We ran PBEsol on HSE06 geometries on a native oxygen interstitial in α-Al2O3 in R-3c (charge -1, spin 1/2, about C2 symmetry, nucleus: Al with 6 O at 1.86 to 1.99 Å, 2.78 Å from the atom with the most spin, mean of 2 alike) (remark: this charge is never the stable one; the sign means little, as η is near 1) and found that its quadrupole coupling eQVzz/h of ²⁷Al is -1.19 MHz. We ran PBEsol on HSE06 geometries on nitrogen on the aluminum site in 2H-AlN (charge -3, spin 1/2, about C1 symmetry, nucleus: Al with 4 N at 1.81 to 1.90 Å, 2.89 Å from the atom with the most spin) (remark: the sign means little, as η is near 1) and found that its quadrupole coupling eQVzz/h of ²⁷Al is 4.27 MHz.